{"compound": "O interstitial near the amorphous Al2O3/amorphous InGaZnO4 interface", "system": "5.3 Å into the amorphous InGaZnO4 from interface 2, bonded to 1 Ga + 1 O + 1 Zn at charge +2, bonded to 1 Ga + 2 In at charge -2", "method": "HISS", "remark": "one site in one model; the same calculation in HSE06 missed its lab check", "transition level above valence band of amorphous InGaZnO4 (+1/0) [eV]": 1.86}
{"compound": "vacant O site with 2 additional Cl near the a-SiO2/a-InGaZnO4 interface (model #2)", "system": "1.2 Å into the a-InGaZnO4 from interface 1", "method": "r2SCAN", "remark": "one site in one model; one charge is only metastable; includes a wider rearrangement of the stack; the same calculation in HSE06 missed its lab check", "transition level above valence band of amorphous InGaZnO4 (+1/0) [eV]": -0.18}